Computed values

[PBEsol+U] La2TiCoO6 (Fm-3m, no. 225): magnetic moment = 0.30 μB per atom
[GGA-PBEsol] FeCo3 (Pmm2, no. 25): magnetic moment = 1.75 μB per atom
[GGA-PBE] MgRuO3 (C2/c, no. 15): magnetic moment = 0.40 μB per atom
[optB88-vdW] RuTiO4 (Cmmm, no. 65), on the lattice of ZrTiO4: magnetic moment = 0.00 μB per atom
[r²SCAN] Sr2RuBiO6 (Fm-3m, no. 225) (remark: not the ground state): magnetic moment = 0.30 μB per atom
[GGA-PBEsol] EuPb3 (Pm-3m) (remark: not the ground state): magnetic moment = 1.73 μB per atom
[GGA-PBEsol] NbCoB (P-62m) (remark: doubtful): magnetic moment = 0.07 μB per atom
[r²SCAN] MnFe2Pt3Ni6 (Pmm2, no. 25), +4.5% shear strain between [001] and [100]: magnetic moment = 1.32 μB per atom
[GGA-PBEsol] MgMn6Sn6 (P6/mmm, no. 191), +2% biaxial strain in the (0001) plane, other dimensions held: magnetic moment = 1.04 μB per atom
[GGA-PBE] NbNi3P2 (Pm, no. 6): magnetic moment = 0.00 μB per atom
[GGA-PBEsol] CeRhHg2In3 (P-4m2, no. 115): magnetic moment = 0.10 μB per atom
[r²SCAN] Na6MnCl8 (Fm-3m, no. 225): magnetic moment = 0.33 μB per atom
[GGA-PBEsol] Pb2FeBiO6 (Fm-3m, no. 225), at 2.5 GPa (remark: not the ground state; doubtful: the k-mesh, or the interpolation on it, may be too coarse): magnetic moment = 0.29 μB per atom
[GGA-PBEsol] OsAl2 (Immm, no. 71): magnetic moment = 0.00 μB per atom
[LDA] Co3Ag (P-6m2, no. 187): magnetic moment = 1.13 μB per atom
[GGA-PBEsol] TlFeO3 (R-3c, no. 167): magnetic moment = 0.63 μB per atom